HfCu2 [P6/mmm, #191], (10-11) slab, film thickness 6.7 Å by optB86b-vdW (remark: doubtful: it includes the strain energy of another functional's geometry) → surface energy 1.94 J/m²
Mg3HgSe4 [P-43m, #215] by mBEEF → mean electron effective mass 0.19 electron masses